Relaxed structures from a DFT study of these cases:
- an N vacancy with added H near the interface of Si3N4 on the polar faces of GaN
- an N vacancy near the interface of Si3N4 on the polar faces of GaN

They can include metastable forms and reference structures, such as a clean host or a free molecule. Learned potentials proposed many of the starting structures, and made any amorphous part.

A periodic cell (Ga75H22N145Si50, charge +1, net moment 1 μB), relaxed in r2SCAN:
292
Lattice="11.4786 0 0 -0.4415 11.4701 0 -0.2932 -0.2245 23.9293" pbc="T T T"
H 7.24 10.303 0.021
N 10.159 1.227 0.446
N 0.032 6.625 0.545
N 9.183 4.401 0.688
N 1.683 0.429 0.841
N 6.992 1.962 0.797
N 3.84 2.709 0.841
N 0.762 3.562 0.839
N 6.131 4.978 0.766
N 2.163 8.854 0.837
N 10.537 9.632 0.788
N 4.305 11.085 0.78
N 3.053 5.773 0.864
N 8.302 7.353 0.929
N 5.261 8.075 0.898
N 7.416 10.4 1.011
Ga 8.735 2.496 1.258
Ga 9.23 10.968 1.323
Ga 0.402 1.675 1.367
Ga 5.691 3.168 1.413
Ga 10.95 4.87 1.425
Ga 4.747 6.258 1.419
Ga 1.782 7.027 1.373
Ga 10.132 7.838 1.354
Ga 0.838 10.181 1.394
Ga 6.529 0.271 1.453
Ga 3.369 0.896 1.458
Ga 2.583 4.083 1.47
Ga 7.845 5.558 1.465
Ga 3.912 9.334 1.498
Ga 6.995 8.612 1.562
N 0.349 1.74 3.344
N 8.791 2.504 3.275
N 10.962 4.832 3.344
N 10.099 7.846 3.316
N 9.214 10.937 3.302
N 6.527 0.196 3.405
N 3.465 0.947 3.408
N 5.647 3.259 3.371
N 2.562 4.002 3.413
N 7.869 5.548 3.384
N 4.806 6.315 3.389
N 1.684 7.09 3.357
N 3.899 9.364 3.417
N 0.807 10.123 3.368
N 6.995 8.612 3.467
Ga 1.674 0.449 3.995
Ga 10.085 1.235 3.997
Ga 7.006 1.996 3.962
Ga 3.893 2.733 4.03
Ga 0.795 3.509 4.005
Ga 9.206 4.268 3.988
Ga 6.094 5.029 4.021
Ga 3.014 5.807 3.99
Ga -0.06 6.602 4.023
Ga 8.345 7.335 4.02
Ga 2.111 8.861 4.03
Ga 10.524 9.646 3.982
Ga 7.45 10.427 4.01
Ga 5.22 8.083 4.058
Ga 4.336 11.157 4.057
N 6.997 1.991 5.934
N 9.208 4.278 5.942
N 10.517 9.648 5.945
N 1.674 0.456 5.971
N 10.083 1.223 5.965
N 3.889 2.744 5.982
N 0.794 3.514 5.965
N 6.102 5.034 5.963
N 3.003 5.81 5.958
N -0.08 6.586 5.971
N 8.332 7.346 5.963
N 5.212 8.098 5.993
N 2.112 8.876 5.984
N 7.446 10.418 5.965
N 4.33 11.162 6.002
Ga 6.547 0.212 6.595
Ga 3.432 0.967 6.622
Ga 0.368 1.734 6.629
Ga 8.753 2.495 6.586
Ga 5.661 3.245 6.59
Ga 2.564 4.025 6.601
Ga 10.97 4.798 6.606
Ga 7.872 5.553 6.562
Ga 4.769 6.301 6.595
Ga 1.691 7.087 6.612
Ga 10.092 7.88 6.608
Ga 6.99 8.627 6.573
Ga 3.879 9.374 6.61
Ga 0.791 10.152 6.636
Ga 9.208 10.91 6.619
N 8.748 2.501 8.542
N 5.652 3.24 8.545
N 7.864 5.566 8.502
N 4.768 6.29 8.544
N 6.976 8.633 8.519
N 6.531 0.202 8.56
N 3.426 0.969 8.583
N 0.376 1.734 8.608
N 2.562 4.021 8.562
N 10.982 4.811 8.57
N 1.684 7.092 8.565
N 10.088 7.911 8.562
N 3.87 9.363 8.552
N 0.789 10.15 8.622
N 9.208 10.908 8.59
Ga 9.193 4.305 9.124
Ga 6.11 5.022 9.147
Ga 8.316 7.359 9.113
Ga 5.21 8.085 9.123
Ga 10.074 1.233 9.197
Ga 6.981 1.986 9.183
Ga 3.882 2.753 9.21
Ga 0.82 3.521 9.243
Ga 2.995 5.802 9.195
Ga -0.091 6.627 9.195
Ga 2.117 8.865 9.23
Ga 7.427 10.406 9.173
Ga 4.302 11.146 9.167
Ga 1.69 0.447 9.292
Ga 10.521 9.663 9.321
N 8.3 7.378 11.022
N 10.05 1.255 11.141
N 9.191 4.349 11.054
N 6.121 4.988 11.107
N 2.988 5.802 11.142
N -0.12 6.689 11.145
N 5.207 8.05 11.061
N 7.411 10.409 11.143
N 4.26 11.101 11.111
N 6.984 1.97 11.156
N 3.881 2.76 11.172
N 0.815 3.535 11.246
N 2.13 8.839 11.194
N 1.706 0.433 11.295
N 10.526 9.73 11.408
Ga 10.953 4.879 11.65
Ga 6.951 8.608 11.649
Ga 6.462 0.166 11.699
Ga 8.761 2.578 11.699
Ga 7.854 5.62 11.674
Ga 4.778 6.257 11.699
Ga 3.917 9.291 11.745
Ga 5.654 3.223 11.765
Ga 1.671 7.057 11.815
Ga 3.486 0.974 11.851
Ga 0.334 1.722 11.862
Ga 2.591 4.056 11.921
Ga 9.101 11.018 11.86
Ga 9.991 7.926 11.953
Ga 0.916 10.104 12.02
H 0.175 1.529 13.4
N 6.077 -0.012 13.53
H 3.854 1.16 13.464
N 8.927 2.998 13.553
N 10.83 5.195 13.597
N 8.154 5.85 13.614
N 5.017 6.098 13.601
N 6.915 8.328 13.557
N 5.566 3.143 13.841
N 2.951 4.256 13.797
N 1.554 7.046 13.765
N 4.079 8.691 13.759
N 8.999 0.036 13.918
Si 8.419 7.535 13.855
H 0.002 4.5 14.013
N 1.555 9.762 13.974
H 6.54 3.364 14.076
Si 9.177 4.612 14.088
H 4.306 9.633 14.118
Si 5.49 7.604 14.19
Si 4.556 4.638 14.343
Si -0.064 6.785 14.278
Si 5.511 1.323 14.527
H 0.45 2.636 14.452
Si 2.444 8.324 14.493
H 9.314 11.041 14.452
Si 6.931 11.223 14.596
Si 8.795 1.756 14.708
N 7.209 1.402 15.248
N 0.555 3.377 15.153
Si 2.185 3.879 15.265
Si 0.905 10.566 15.261
N 1.499 0.776 15.503
H 9.124 9.078 15.486
N 8.672 8.166 15.713
N 10.669 10.586 15.7
N 3.37 2.705 15.84
N 9.219 4.342 15.751
N 4.632 0.422 15.9
N 10.076 1.822 15.901
N 5.777 7.624 15.909
N 6.596 10.207 15.907
N -0.329 6.762 16.025
N 4.719 4.806 16.075
Si 10.616 3.44 16.171
N 2.859 8.022 16.181
Si -0.127 0.78 16.272
Si 3.004 1.149 16.285
H 9.085 5.114 16.39
N 1.971 5.225 16.401
Si 7.045 8.653 16.421
Si 9.928 7.584 16.926
Si 4.433 7.901 16.914
N 1.336 10.019 16.903
Si 5.272 10.873 16.922
H 6.424 2.034 17.047
Si 4.544 3.312 16.972
Si 3.473 5.372 17.199
Si 0.534 5.696 17.182
Si -0.301 10.203 17.341
N 4.297 9.551 17.541
N 11.077 4.181 17.616
Si 2.555 9.143 17.611
N 5.7 2.332 17.708
H 6.811 6.026 17.815
N 2.586 1.341 17.928
N -0.133 0.317 18.003
N 9.383 6.442 18.042
N 10.365 8.909 17.959
N 4.103 6.67 18.099
N 7.142 8.758 18.126
N 6.873 0.112 18.169
N 3.511 3.98 18.19
H 2.069 0.596 18.369
N 0.61 6.72 18.593
H 8.729 2.114 18.677
Si 7.922 5.976 18.778
Si 2.682 2.718 18.938
Si 7.395 10.358 18.879
N 9.641 2.183 19.123
Si 10.063 3.857 19.058
Si 5.923 1.265 19.151
N 8.364 4.419 19.322
N 2.118 8.83 19.336
Si 10.375 0.674 19.433
Si 10.565 6.485 19.367
N 9.002 10.655 19.5
Si 6.517 8.115 19.709
Si 10.127 9.281 19.668
Si 4.295 6.258 19.829
N 4.987 -0.08 19.943
N 1.307 3.015 19.965
Si 1.613 7.252 19.955
N 3.829 2.283 20.114
N 10.926 4.956 20.071
N 5.44 4.886 20.164
N 7.509 6.847 20.226
N 2.577 5.846 20.266
N 9.902 7.745 20.304
N 4.91 7.913 20.26
N 6.655 9.74 20.302
N 6.416 2.463 20.362
Si 7.125 4.03 20.437
N 2.153 0.305 20.506
Si 1.131 4.636 20.618
N -0.014 9.873 20.612
Si 1.735 10.049 20.59
Si 3.788 0.725 20.796
Si 4.908 3.352 20.758
Si 4.792 9.726 20.8
N 11 0.922 21.138
Si 1.141 1.584 21.06
H -0.37 10.691 21.126
Si 8.701 7.35 21.47
H 0.176 8.221 21.53
N 0.71 7.353 21.564
N 3.152 9.863 21.674
Si 7.271 10.082 21.913
N 8.373 0.271 22.139
N 7.37 4.296 22.172
N 0.775 4.817 22.321
N 8.216 8.732 22.303
N 4.524 3.625 22.412
N 9.552 6.013 22.359
N 5.542 10.137 22.394
H 7.57 0.809 22.49
N 4.088 0.928 22.471
Si 9.808 1.248 22.511
N 1.683 2.291 22.539
N 10.125 3.022 22.519
H 5.499 6.111 22.56
Si -0.158 6.226 22.659
Si 8.973 4.383 22.843
Si 5.79 4.715 22.948
Si 0.385 3.34 23.049
Si 4.063 10.818 22.963
Si 3.436 2.395 23.051
H 1.927 8.628 23.745
H 10.177 9.393 23.696
H 7.955 7.277 23.847
H 5.005 7.902 23.808

A periodic cell (Ga75H22N145Si50, charge +1, net moment 1 μB), relaxed in r2SCAN:
292
Lattice="11.4786 0 0 -0.4415 11.4701 0 -0.2932 -0.2245 23.9293" pbc="T T T"
H 7.251 10.298 0.021
N 10.161 1.23 0.446
N 0.033 6.628 0.547
N 9.185 4.404 0.687
N 1.686 0.43 0.846
N 6.995 1.964 0.803
N 3.841 2.711 0.842
N 0.764 3.564 0.839
N 6.134 4.979 0.768
N 2.166 8.855 0.837
N 10.539 9.634 0.789
N 4.307 11.086 0.78
N 3.056 5.774 0.871
N 8.305 7.354 0.93
N 5.264 8.076 0.901
N 7.419 10.401 1.011
Ga 8.739 2.498 1.254
Ga 9.233 10.971 1.32
Ga 6.532 0.27 1.449
Ga 0.404 1.677 1.364
Ga 5.693 3.17 1.412
Ga 10.952 4.873 1.423
Ga 4.751 6.259 1.418
Ga 1.784 7.028 1.371
Ga 10.135 7.839 1.353
Ga 0.841 10.181 1.393
Ga 3.374 0.898 1.456
Ga 2.584 4.083 1.47
Ga 7.848 5.559 1.464
Ga 3.915 9.336 1.497
Ga 6.999 8.613 1.562
N 0.354 1.74 3.345
N 8.796 2.504 3.277
N 10.966 4.832 3.346
N 10.103 7.846 3.318
N 9.218 10.936 3.302
N 6.531 0.194 3.405
N 3.47 0.946 3.409
N 5.651 3.259 3.374
N 2.566 4.001 3.415
N 7.874 5.548 3.387
N 4.81 6.315 3.392
N 1.688 7.089 3.359
N 3.903 9.363 3.418
N 0.811 10.122 3.369
N 7 8.612 3.469
Ga 1.678 0.448 3.993
Ga 10.089 1.234 3.996
Ga 7.01 1.994 3.958
Ga 3.897 2.732 4.029
Ga 0.799 3.509 4.004
Ga 9.21 4.266 3.988
Ga 6.099 5.028 4.021
Ga 3.018 5.807 3.987
Ga -0.055 6.601 4.021
Ga 8.349 7.334 4.02
Ga 2.115 8.86 4.03
Ga 10.527 9.646 3.98
Ga 7.455 10.427 4.009
Ga 5.225 8.083 4.058
Ga 4.34 11.156 4.056
N 7.003 1.986 5.934
N 9.214 4.274 5.947
N 10.522 9.646 5.945
N 1.679 0.453 5.973
N 10.089 1.218 5.967
N 3.894 2.741 5.983
N 0.801 3.511 5.967
N 6.109 5.031 5.968
N 3.009 5.807 5.959
N -0.073 6.584 5.973
N 8.338 7.344 5.967
N 5.218 8.096 5.996
N 2.117 8.873 5.987
N 7.452 10.415 5.966
N 4.335 11.159 6.004
Ga 6.553 0.207 6.595
Ga 3.437 0.963 6.622
Ga 0.374 1.731 6.629
Ga 8.759 2.489 6.583
Ga 5.666 3.239 6.586
Ga 2.571 4.023 6.601
Ga 10.978 4.796 6.604
Ga 7.878 5.551 6.562
Ga 4.774 6.299 6.593
Ga 1.698 7.084 6.612
Ga 10.099 7.878 6.606
Ga 6.996 8.626 6.573
Ga 3.884 9.371 6.611
Ga 0.795 10.15 6.636
Ga 9.214 10.906 6.621
N 8.754 2.491 8.543
N 5.657 3.231 8.545
N 7.873 5.562 8.51
N 4.775 6.286 8.545
N 6.983 8.63 8.522
N 6.538 0.194 8.562
N 3.432 0.963 8.584
N 0.382 1.73 8.61
N 2.571 4.019 8.565
N 10.992 4.808 8.571
N 1.693 7.086 8.568
N 10.099 7.909 8.561
N 3.876 9.357 8.555
N 0.793 10.146 8.624
N 9.215 10.9 8.595
Ga 9.206 4.292 9.109
Ga 6.111 5.012 9.134
Ga 8.329 7.364 9.106
Ga 5.218 8.08 9.126
Ga 10.081 1.223 9.2
Ga 6.986 1.976 9.181
Ga 3.886 2.746 9.211
Ga 0.83 3.516 9.242
Ga 3.003 5.8 9.201
Ga -0.083 6.626 9.194
Ga 2.121 8.861 9.23
Ga 7.435 10.401 9.182
Ga 4.308 11.141 9.169
Ga 1.695 0.442 9.294
Ga 10.528 9.658 9.33
N 9.207 4.333 11.05
N 8.321 7.381 11.024
N 10.056 1.244 11.146
N 6.135 4.975 11.103
N -0.114 6.685 11.146
N 5.218 8.04 11.066
N 4.266 11.093 11.112
N 6.989 1.958 11.157
N 3.886 2.753 11.174
N 0.825 3.532 11.249
N 3.004 5.802 11.154
N 2.132 8.835 11.193
N 7.42 10.397 11.153
N 1.707 0.426 11.293
N 10.529 9.719 11.424
Ga 10.968 4.876 11.636
Ga 7.878 5.617 11.576
Ga 6.466 0.151 11.708
Ga 8.764 2.56 11.693
Ga 4.798 6.248 11.704
Ga 6.961 8.596 11.667
Ga 3.919 9.283 11.74
Ga 5.658 3.205 11.764
Ga 1.675 7.056 11.818
Ga 3.487 0.963 11.859
Ga 0.341 1.715 11.864
Ga 2.602 4.052 11.925
Ga 9.107 11.008 11.886
Ga 9.993 7.921 11.977
Ga 0.921 10.1 12.032
H 0.177 1.541 13.402
N 6.085 -0.027 13.537
H 3.824 1.136 13.457
N 8.912 2.978 13.555
N 10.774 5.221 13.579
N 8.112 5.84 13.613
N 5.116 6.063 13.613
N 6.905 8.311 13.563
N 5.569 3.123 13.849
N 2.958 4.28 13.799
N 1.535 7.048 13.764
N 4.057 8.672 13.75
N 9.013 0.009 13.935
H 7.143 5.678 13.925
H -0.053 4.525 14.018
Si 8.452 7.663 13.992
N 1.55 9.77 13.974
H 6.548 3.318 14.083
Si 9.19 4.569 14.094
H 4.29 9.612 14.114
Si 5.469 7.62 14.21
Si -0.081 6.806 14.287
H 0.443 2.666 14.438
Si 4.559 4.622 14.36
Si 5.537 1.302 14.547
Si 2.421 8.329 14.505
H 9.313 10.992 14.487
Si 6.942 11.188 14.609
Si 8.809 1.722 14.713
N 0.539 3.425 15.122
N 7.223 1.382 15.253
Si 2.178 3.9 15.267
Si 0.904 10.59 15.259
N 1.515 0.804 15.492
N 8.57 7.977 15.735
N 10.678 10.628 15.676
N 3.366 2.725 15.841
N 9.203 4.351 15.755
N 4.638 0.432 15.9
N 10.09 1.839 15.894
N 5.734 7.64 15.911
N 6.59 10.18 15.912
N -0.346 6.777 16.015
N 4.726 4.812 16.084
Si 10.614 3.455 16.175
N 2.837 8.034 16.185
Si -0.112 0.795 16.272
Si 3.012 1.165 16.283
H 9.095 5.147 16.374
N 1.97 5.243 16.399
Si 7.082 8.609 16.406
Si 9.842 7.605 16.866
Si 4.413 7.919 16.922
N 1.315 10.032 16.898
Si 5.277 10.86 16.922
Si 4.541 3.32 16.982
H 6.421 2.039 17.05
Si 3.468 5.382 17.206
Si 0.526 5.73 17.173
Si -0.339 10.201 17.307
N 4.274 9.566 17.544
N 11.081 4.197 17.611
Si 2.532 9.16 17.612
N 5.698 2.337 17.71
H 6.817 6.032 17.815
N 2.587 1.35 17.927
N 10.332 8.91 17.933
N -0.141 0.32 17.993
N 9.396 6.444 18.039
N 4.094 6.68 18.103
N 7.134 8.757 18.123
N 6.869 0.112 18.164
N 3.505 3.988 18.194
H 2.063 0.603 18.356
N 0.618 6.737 18.588
H 8.724 2.132 18.701
Si 7.934 5.986 18.771
Si 2.677 2.724 18.943
Si 7.394 10.354 18.868
N 9.648 2.196 19.119
Si 10.066 3.873 19.058
Si 5.926 1.265 19.151
N 8.364 4.424 19.321
Si 10.566 6.505 19.349
N 2.118 8.839 19.336
Si 10.373 0.679 19.424
N 8.997 10.663 19.494
Si 10.124 9.286 19.641
Si 6.519 8.118 19.702
Si 4.292 6.267 19.833
N 4.989 -0.071 19.946
N 1.301 3.022 19.965
Si 1.613 7.261 19.953
N 3.822 2.292 20.121
N 10.93 4.975 20.065
N 5.437 4.892 20.166
N 7.511 6.849 20.225
N 2.576 5.854 20.271
N 9.904 7.757 20.299
N 4.912 7.918 20.261
N 6.654 9.745 20.298
N 6.415 2.47 20.359
Si 7.123 4.04 20.433
N 2.152 0.312 20.506
Si 1.128 4.647 20.616
N -0.017 9.881 20.592
Si 1.73 10.057 20.586
Si 3.787 0.731 20.797
Si 4.907 3.357 20.759
Si 4.793 9.729 20.797
N 10.998 0.927 21.135
Si 1.139 1.59 21.059
H -0.379 10.692 21.111
Si 8.703 7.359 21.462
H 0.169 8.227 21.524
N 0.71 7.363 21.565
N 3.151 9.87 21.671
Si 7.271 10.085 21.907
N 8.373 0.276 22.139
N 7.37 4.301 22.171
N 0.775 4.824 22.321
N 8.215 8.736 22.306
N 4.527 3.628 22.415
N 9.553 6.02 22.359
N 5.543 10.14 22.394
H 7.57 0.814 22.487
N 4.087 0.932 22.473
Si 9.809 1.252 22.504
N 1.683 2.296 22.539
N 10.126 3.027 22.52
H 5.499 6.115 22.565
Si -0.159 6.234 22.654
Si 8.974 4.39 22.84
Si 5.793 4.718 22.947
Si 0.386 3.346 23.047
Si 4.063 10.819 22.959
Si 3.436 2.399 23.05
H 1.929 8.629 23.745
H 10.177 9.394 23.697
H 7.959 7.28 23.848
H 5.009 7.905 23.81

A periodic cell (Ga75H22N145Si50, charge +1, net moment 1 μB), relaxed in r2SCAN:
292
Lattice="11.4786 0 0 -0.4415 11.4701 0 -0.2932 -0.2245 23.9293" pbc="T T T"
H 7.251 10.303 0.019
N 10.161 1.228 0.446
N 0.032 6.627 0.545
N 9.184 4.403 0.687
N 1.686 0.429 0.84
N 6.994 1.962 0.797
N 3.842 2.71 0.841
N 0.763 3.562 0.84
N 6.133 4.978 0.767
N 2.165 8.855 0.838
N 10.539 9.634 0.789
N 4.307 11.084 0.779
N 3.056 5.773 0.864
N 8.305 7.354 0.928
N 5.264 8.075 0.899
N 7.42 10.4 1.009
Ga 8.737 2.497 1.26
Ga 9.233 10.969 1.325
Ga 0.404 1.675 1.368
Ga 5.694 3.168 1.414
Ga 10.951 4.871 1.426
Ga 4.75 6.259 1.42
Ga 1.784 7.027 1.373
Ga 10.134 7.84 1.356
Ga 0.841 10.181 1.395
Ga 6.533 0.27 1.453
Ga 3.372 0.896 1.458
Ga 2.585 4.083 1.472
Ga 7.847 5.56 1.466
Ga 3.915 9.335 1.499
Ga 6.998 8.613 1.563
N 0.353 1.74 3.344
N 8.795 2.504 3.276
N 10.965 4.832 3.345
N 10.103 7.846 3.317
N 9.218 10.937 3.303
N 6.531 0.195 3.405
N 3.47 0.946 3.408
N 5.652 3.258 3.372
N 2.566 4.001 3.413
N 7.873 5.548 3.385
N 4.81 6.315 3.39
N 1.688 7.089 3.357
N 3.904 9.363 3.418
N 0.811 10.123 3.369
N 7 8.612 3.467
Ga 1.678 0.448 3.997
Ga 10.088 1.234 4
Ga 7.01 1.995 3.964
Ga 3.898 2.732 4.03
Ga 0.798 3.509 4.006
Ga 9.209 4.267 3.991
Ga 6.099 5.029 4.023
Ga 3.018 5.807 3.991
Ga -0.056 6.601 4.024
Ga 8.349 7.335 4.023
Ga 2.115 8.861 4.031
Ga 10.527 9.646 3.984
Ga 7.455 10.426 4.014
Ga 5.226 8.083 4.06
Ga 4.341 11.157 4.058
N 7.003 1.988 5.935
N 9.212 4.276 5.945
N 10.521 9.646 5.946
N 1.678 0.454 5.972
N 10.087 1.22 5.967
N 3.896 2.742 5.981
N 0.799 3.512 5.964
N 6.11 5.032 5.965
N 3.01 5.808 5.957
N -0.075 6.584 5.972
N 8.338 7.345 5.965
N 5.22 8.097 5.995
N 2.117 8.875 5.985
N 7.452 10.415 5.968
N 4.336 11.161 6.003
Ga 6.554 0.21 6.598
Ga 3.438 0.965 6.623
Ga 0.372 1.732 6.631
Ga 8.758 2.492 6.589
Ga 5.667 3.243 6.592
Ga 2.57 4.022 6.599
Ga 10.975 4.796 6.607
Ga 7.878 5.554 6.568
Ga 4.777 6.3 6.595
Ga 1.697 7.085 6.611
Ga 10.097 7.878 6.612
Ga 6.998 8.625 6.58
Ga 3.885 9.372 6.61
Ga 0.794 10.15 6.638
Ga 9.213 10.908 6.626
N 8.754 2.497 8.545
N 5.659 3.237 8.546
N 7.874 5.569 8.509
N 4.778 6.288 8.542
N 6.987 8.629 8.526
N 6.539 0.199 8.563
N 3.432 0.967 8.582
N 0.38 1.73 8.608
N 2.569 4.017 8.559
N 10.988 4.807 8.57
N 1.694 7.089 8.563
N 10.098 7.908 8.564
N 3.879 9.361 8.551
N 0.79 10.147 8.623
N 9.215 10.903 8.597
Ga 9.198 4.301 9.126
Ga 6.119 5.02 9.149
Ga 8.33 7.361 9.132
Ga 5.22 8.083 9.126
Ga 10.079 1.228 9.205
Ga 6.987 1.982 9.187
Ga 3.889 2.75 9.211
Ga 0.827 3.516 9.24
Ga 3.005 5.797 9.188
Ga -0.082 6.624 9.193
Ga 2.123 8.865 9.222
Ga 7.434 10.402 9.185
Ga 4.31 11.145 9.168
Ga 1.695 0.444 9.291
Ga 10.525 9.655 9.334
N 8.326 7.386 11.044
N 9.196 4.344 11.056
N 6.133 4.986 11.107
N 3.002 5.794 11.133
N -0.102 6.675 11.14
N 5.218 8.047 11.062
N 4.267 11.102 11.109
N 10.054 1.249 11.15
N 6.989 1.967 11.16
N 3.888 2.756 11.172
N 0.824 3.527 11.243
N 2.136 8.844 11.186
N 7.417 10.404 11.154
N 1.708 0.429 11.289
N 10.526 9.718 11.424
Ga 10.961 4.867 11.632
Ga 6.467 0.162 11.705
Ga 8.764 2.575 11.704
Ga 7.864 5.629 11.68
Ga 4.79 6.254 11.694
Ga 6.965 8.6 11.673
Ga 3.925 9.293 11.732
Ga 5.66 3.221 11.765
Ga 1.694 7.056 11.785
Ga 3.487 0.97 11.856
Ga 0.34 1.716 11.861
Ga 2.599 4.052 11.917
Ga 9.105 11.01 11.881
Ga 10.004 7.915 12.009
Ga 0.913 10.102 12.016
H 0.187 1.537 13.402
N 6.084 -0.013 13.535
H 3.82 1.143 13.457
N 8.927 2.995 13.565
N 10.827 5.198 13.59
N 8.146 5.851 13.599
N 5.003 6.098 13.597
N 6.885 8.328 13.57
N 1.568 7.051 13.746
N 4.063 8.705 13.747
N 5.57 3.138 13.85
N 2.95 4.254 13.796
N 9.009 0.019 13.931
H 0.007 4.522 14.025
Si 8.36 7.533 13.995
N 1.53 9.769 13.974
H 6.545 3.367 14.078
Si 9.164 4.619 14.077
Si -0.091 6.83 14.107
H 4.308 9.644 14.104
Si 5.459 7.607 14.192
Si 4.556 4.638 14.344
H 0.448 2.649 14.442
Si 5.544 1.32 14.541
Si 2.44 8.347 14.472
H 9.305 10.997 14.481
Si 6.94 11.193 14.604
Si 8.805 1.734 14.704
N 0.555 3.387 15.148
N 7.223 1.387 15.258
Si 2.188 3.876 15.261
Si 0.888 10.585 15.259
N 1.515 0.79 15.508
N 9.264 4.404 15.742
N 8.546 7.939 15.74
N 10.662 10.634 15.686
N 3.373 2.714 15.846
N 4.642 0.431 15.9
N 10.075 1.841 15.906
N 5.711 7.638 15.903
N 6.588 10.18 15.909
N -0.25 6.9 16.031
N 4.715 4.812 16.078
Si 10.615 3.451 16.159
H 0.513 7.578 16.196
N 2.806 8.032 16.179
Si -0.117 0.805 16.273
Si 3.019 1.155 16.285
N 1.962 5.224 16.409
H 9.069 5.152 16.394
Si 7.059 8.601 16.391
Si 9.774 7.643 16.903
Si 4.393 7.913 16.909
N 1.283 9.998 16.9
Si 5.277 10.86 16.913
H 6.423 2.033 17.045
Si 4.548 3.318 16.975
Si 3.474 5.373 17.202
Si 0.548 5.63 17.249
Si -0.36 10.219 17.316
N 4.263 9.564 17.532
N 11.075 4.173 17.62
Si 2.53 9.166 17.617
N 5.705 2.338 17.708
H 6.823 6.024 17.799
N 2.592 1.338 17.93
N 10.32 8.919 17.945
N -0.145 0.329 18.003
N 9.406 6.431 18.033
N 4.077 6.68 18.099
N 7.131 8.752 18.115
N 6.867 0.108 18.162
N 3.509 3.982 18.194
H 2.053 0.6 18.357
N 0.621 6.726 18.585
H 8.73 2.122 18.676
Si 7.931 5.979 18.766
Si 2.683 2.716 18.94
Si 7.389 10.35 18.863
Si 5.926 1.263 19.147
N 9.635 2.189 19.134
Si 10.054 3.861 19.08
N 8.364 4.423 19.322
N 2.108 8.835 19.34
Si 10.368 0.678 19.436
Si 10.568 6.501 19.356
N 8.992 10.661 19.5
Si 6.515 8.115 19.695
Si 10.117 9.29 19.663
Si 4.292 6.262 19.827
N 4.987 -0.076 19.943
N 1.303 3.018 19.962
Si 1.618 7.257 19.965
N 3.823 2.287 20.122
N 10.935 4.97 20.063
N 5.437 4.889 20.16
N 7.512 6.848 20.215
N 2.575 5.847 20.273
N 9.903 7.751 20.297
N 4.909 7.913 20.256
N 6.652 9.74 20.294
N 6.414 2.468 20.358
Si 7.12 4.037 20.435
N 2.15 0.308 20.508
Si 1.135 4.639 20.625
N -0.022 9.878 20.608
Si 1.728 10.055 20.594
Si 3.787 0.727 20.798
Si 4.907 3.354 20.758
Si 4.793 9.728 20.796
N 10.998 0.925 21.139
Si 1.139 1.587 21.061
H -0.378 10.697 21.121
Si 8.7 7.351 21.462
H 0.172 8.225 21.526
N 0.708 7.357 21.563
N 3.15 9.866 21.672
Si 7.27 10.082 21.904
N 8.372 0.272 22.14
N 7.369 4.3 22.169
N 0.772 4.82 22.323
N 8.216 8.732 22.297
N 4.525 3.627 22.413
N 9.552 6.015 22.354
N 5.542 10.137 22.39
H 7.571 0.805 22.501
N 4.088 0.929 22.472
Si 9.806 1.249 22.513
N 1.683 2.295 22.538
N 10.125 3.025 22.517
H 5.496 6.112 22.561
Si -0.16 6.229 22.661
Si 8.972 4.386 22.843
Si 5.79 4.717 22.95
Si 4.064 10.818 22.962
Si 3.437 2.396 23.052
Si 0.384 3.341 23.051
H 1.93 8.629 23.745
H 10.179 9.395 23.697
H 7.958 7.277 23.846
H 5.007 7.903 23.808
